{"compound": "F-terminated α-quartz SiO2(0001) (9.7 F/nm²)", "system": "etch step (*O)2SiF2 + HF(g) + H2O(g) → (*O)SiF3 + *OH + H2O(g) (HF breaking the Si-O back bond, with H2O as the proton's relay), supercell cross-section 1.44 nm²", "method": "r2SCAN+rVV10", "remark": "one edge is a state of the slab's back", "vacuum-referenced highest occupied eigenvalue of the slab prior to the step [eV]": -9.36, "LUMO level of the slab before the etch step (E_vac = 0) [eV]": -2.79}
{"compound": "Si0.5Ge0.5(100)-2×1 with one Cl saturating the dangling bond of each dimer atom", "system": "etch step (*Ge)SiCl3 + *Ge-Cl → *Ge + *Ge + SiCl4(g) (SiCl4 leaving, with a neighbour's Cl; once the site has reacted with 2 Cl2), at the Si that starts bonded to Cl at 2.07, Cl at 2.07, Cl at 2.08, Cl at 2.68 and Ge at 2.55 Å, whose 2.55 Å bond breaks, 1.22 nm² cell", "method": "r2SCAN+rVV10", "remark": "includes the strain of a crowded layer; its k-points omit Γ, so the gap may be too wide; may include the relief of strain in an etched pit; one random arrangement of the alloy", "position of the slab's highest occupied electronic level after the step and loss of any gaseous product (vacuum level set to zero) [eV]": -6.44, "E_LUMO − E_vac of the slab (after the step, any gaseous product desorbed) [eV]": -5.69}
{"compound": "slab of Ge(110) whose top-layer atoms are each capped with one H", "system": "etch step (*Ge)(*GeH)2Ge• + SF4(g) → (*Ge)(*GeH)2GeF + SF3(g) (the dangling bond taking F from SF4), supercell cross-section 1.36 nm²", "method": "r2SCAN+rVV10", "remark": "a structure isn't fully relaxed; its k-points omit Γ, so the gap may be too wide", "position of the slab's highest occupied electronic level after the step and loss of any gaseous product (vacuum level set to zero) [eV]": -5.18, "E_LUMO − E_vac of the slab (after the step, any gaseous product desorbed) [eV]": -3.05}